Calculated properties

At the r2SCAN level, Ca$_{3}$FeMgNaO$_{14}$Si$_{4}$ (P1, no. 1) shows a density of 3.02 g/cm³, an energy above competing phases of 28 meV/atom and a cohesive energy of 5.98 eV/atom.
According to r2SCAN+rVV10, CsAg2NbSe4 (Ama2) has a density of 5.16 g/cm³, an energy above competing phases of -10 meV/atom and a cohesive energy of 3.89 eV/atom.
At the r2SCAN level, Ca3Pd (Pnma) shows a density of 2.99 g/cm³, an energy above competing phases of 0 meV/atom, a cohesive energy of 3.01 eV/atom and a states at Fermi level of 0.59 per eV per atom.
At the r2SCAN level, Bi$_{2}$FeGd$_{6}$ (P$\bar{6}$2m, no. 189) shows a density of 8.99 g/cm³, an energy above competing phases of -13 meV/atom and a cohesive energy of 4.26 eV/atom.
According to r2SCAN, Ba$_{3}$CuZn$_{3}$ (Imm2, no. 44) has a density of 5.00 g/cm³, an energy above competing phases of 42 meV/atom, a cohesive energy of 2.19 eV/atom and a states at Fermi level of 0.74 per eV per atom.
At the r2SCAN level, K3Pt4Cd4 (I-43m) shows a density of 7.86 g/cm³, an energy above competing phases of 25 meV/atom, a cohesive energy of 2.99 eV/atom and a states at Fermi level of 0.36 per eV per atom.
At the r2SCAN+U+rVV10 level, delafossite CuO$_{2}$Sm shows a density of 6.24 g/cm³ and an energy above competing phases of 48 meV/atom.
According to r2SCAN, La9In3C2 (P4/mmm) has a density of 6.35 g/cm³, an energy above competing phases of 32 meV/atom, a cohesive energy of 4.58 eV/atom and a states at Fermi level of 0.69 per eV per atom.
According to r2SCAN+U, AsNiO$_{3}$ (P$\bar{3}$1m, no. 162) has a density of 4.80 g/cm³ and an energy above competing phases of 89 meV/atom.
According to r2SCAN, ordered Ba$_{0.8}$Sr$_{0.2}$O (R$\bar{3}$m, no. 166) has a density of 5.83 g/cm³, an energy above competing phases of 15 meV/atom and a cohesive energy of 5.20 eV/atom.
At the r2SCAN level, GaS$_{3}$Sc$_{4}$ (C2/m, no. 12) shows a density of 3.87 g/cm³, an energy above competing phases of 39 meV/atom, a cohesive energy of 5.20 eV/atom and a states at Fermi level of 0.42 per eV per atom.
According to r2SCAN, GeHg$_{3}$O$_{4}$ (P1, no. 1) has a density of 8.38 g/cm³ and an energy above competing phases of 43 meV/atom.
According to r2SCAN+rVV10, CdSb$_{2}$Si (I$\bar{4}$2d, no. 122) has a density of 5.33 g/cm³, an energy above competing phases of 79 meV/atom and a cohesive energy of 2.90 eV/atom.
According to r2SCAN, Y2RuO6 (P21/c) has a density of 5.41 g/cm³, an energy above competing phases of 85 meV/atom and a cohesive energy of 6.06 eV/atom.
According to r2SCAN, Sc2GeTe4 (C2/m) has a density of 5.31 g/cm³, an energy above competing phases of 53 meV/atom and a cohesive energy of 3.99 eV/atom.
According to r2SCAN, Ge$_{2}$HoMn$_{2}$ (I4/mmm, no. 139) has a density of 7.80 g/cm³, an energy above competing phases of -63 meV/atom and a states at Fermi level of 0.50 per eV per atom.
At the r2SCAN level, CuAl2-type NiTa$_{2}$ (I4/mcm, no. 140) shows a density of 15.06 g/cm³, an energy above competing phases of -58 meV/atom, a cohesive energy of 7.11 eV/atom and a states at Fermi level of 0.85 per eV per atom.
At the r2SCAN level, SrYScTe4 (P2/m) shows a density of 4.97 g/cm³, an energy above competing phases of 28 meV/atom and a cohesive energy of 4.39 eV/atom.
According to r2SCAN+U, Li$_{4}$Mn$_{3}$O$_{10}$Ti$_{2}$ (P$\bar{1}$, no. 2) has a density of 3.90 g/cm³ and an energy above competing phases of 49 meV/atom.
At the r2SCAN level, Co$_{4}$Fe$_{3}$Ga (P4/mmm, no. 123) shows a density of 8.56 g/cm³, an energy above competing phases of 0 meV/atom, a cohesive energy of 4.71 eV/atom and a states at Fermi level of 0.17 per eV per atom.
According to r2SCAN, CoNiO$_{3}$ (R$\bar{3}$, no. 148) has a density of 6.30 g/cm³, an energy above competing phases of -2 meV/atom, a cohesive energy of 4.78 eV/atom and a states at Fermi level of 0.37 per eV per atom.
At the r2SCAN+rVV10 level, GeNi$_{3}$S (Pmc2$_{1}$, no. 26) shows a density of 6.99 g/cm³, an energy above competing phases of 48 meV/atom, a cohesive energy of 4.70 eV/atom and a states at Fermi level of 0.48 per eV per atom.
At the r2SCAN level, full-Heusler Co$_{2}$HfSn shows a density of 11.48 g/cm³, an energy above competing phases of -62 meV/atom, a cohesive energy of 5.16 eV/atom and a states at Fermi level of 0.18 per eV per atom. In experiments on it, the density is 11.56 g/cm³ (AlCu2Mn type, X-ray density).
According to r2SCAN, Al$_{3}$PdTa$_{2}$ (P6$_{3}$/mmc, no. 194) has a density of 9.88 g/cm³, an energy above competing phases of -49 meV/atom, a cohesive energy of 5.71 eV/atom and a states at Fermi level of 0.29 per eV per atom.